Simulation summary

HISS gives N on O's site with added H near the interface of amorphous SiO2 on amorphous InGaZnO4 (model 2) (3.5 Å into the amorphous InGaZnO4 from interface 2) (remark: one site in one model; a metastable level in HSE06; the passivant doesn't stay bonded at the defect; includes a wider rearrangement of the stack; its depth differs with its charge; the same calculation in HSE06 missed its lab check) a thermodynamic transition level ε(+3/+2) relative to the valence band maximum of amorphous InGaZnO4 of 2.52 eV.